First-principles data

trigonal AlInWO6 (P312) by PBEsol => frequency of the lowest Γ-point optical mode (negative values denote imaginary frequencies) 108.7 cm^-1, average high-frequency dielectric constant 5.852, mean long-wavelength refractive index 2.419, birefringence Δn (n<sub>e</sub> − n<sub>o</sub>) 0.187
Rh<sub>4</sub>MnTa<sub>3</sub> (I4/mmm, tetragonal) by HSE12s => frequency of the lowest Γ-point optical mode (negative values denote imaginary frequencies) 31.65 cm^-1
Sn4GeTe5 (I4) by PET-OMat-S (machine-learned potential) => frequency of the lowest Γ-point optical mode (negative values denote imaginary frequencies) -32.86 cm^-1
GeS2 (P3121) by CHGNet 0.3.0 (machine-learned potential) => frequency of the lowest Γ-point optical mode (negative values denote imaginary frequencies) 55.10 cm^-1